Simulation summary

BEEF-vdW on rescaled rev-vdW-DF2 geometries run on layer of atomic H on the Ru(10-10) surface, H areal density 10.1 atoms nm⁻² (remark: the same calculation in rev-vdW-DF2 missed its lab check on pure metals) finished: average adsorption energy per hydrogen atom relative to ½ H2(g), exothermic adsorption negative = -0.37 eV